| Crystal | Symmetry | Case | Theory | Result |
|---|---|---|---|---|
| Sr2Pt4CuAl3 | P-4m2 | Zn substituting for Al (4-fold site), 1 in 12 | DFT-PBEsol | substitutional energy 0.65 eV |
| Ga3Al2N3SbAs | Cm | - | PET-OMat-S (machine-learned potential) | bulk modulus K 98 GPa |